## fluorinated bixbyite In2O3(111), with 3.4 F per nm², reaction In* + 3 F* + HCl(g) → In vacancy + InF2Cl(g) + HF(g) at a top In atom (originally bonded to 3 O and 3 F), 1.78 nm² cell
r²SCAN+rVV10 results
remark: this method missed its lab check on which materials etch
overall ΔE per removed atom: 6.00 eV

## an isolated pair of neutral Cr and Mo atoms, lowest electronic state found, relative to the separate atoms
scalar-relativistic ωB97M-V results
remark: not checked against measurements
interaction energy at a separation of 0.6 Å: 939.8 eV
interaction energy at a separation of 0.7 Å: 524.7 eV
interaction energy at a separation of 0.8 Å: 289.6 eV
interaction energy at a separation of 0.9 Å: 163.6 eV
interaction energy at a separation of 1 Å: 93.86 eV
interaction energy at a separation of 1.1 Å: 53.65 eV